Ba3HfTi2O9 [Pmm2] | r²SCAN (remark: doubtful) | hole effective mass (harmonic mean over directions): 1.304 mₑ
scandium sesquiselenide [Pnma], +2% biaxial strain in the (100) plane | r²SCAN | hole effective mass (harmonic mean over directions): 0.477 mₑ | E_strain: 6.427 meV/atom | half-trace of the in-plane stress tensor (compression negative): 2.424 GPa
ordered In0.5Al0.5Sb [P-4m2], +1% biaxial strain in the (110) plane | revTPSS | hole effective mass (harmonic mean over directions): 0.093 mₑ | E_strain: 1.184 meV/atom | half-trace of the in-plane stress tensor (compression negative): 0.655 GPa
ordered Sn0.25Si0.75O2 [R3m] | LDA | hole effective mass (harmonic mean over directions): 1.858 mₑ
Na3WN3 [Cc], +0.5% biaxial strain in the (010) plane | r²SCAN (remark: doubtful) | hole effective mass (harmonic mean over directions): 3.112 mₑ
scandium indium gallium oxide ScInGa2O6 [R3], +3% biaxial strain in the (0001) plane | GGA-PBE | hole effective mass (harmonic mean over directions): 2.564 mₑ | half-trace of the in-plane stress tensor (compression negative): 10.11 GPa
CaScGaC2 [P-4m2] | GGA-PBEsol | hole effective mass (harmonic mean over directions): 0.702 mₑ
bixbyite lanthanum sesquioxide | r²SCAN (remark: doubtful) | hole effective mass (harmonic mean over directions): 1.753 mₑ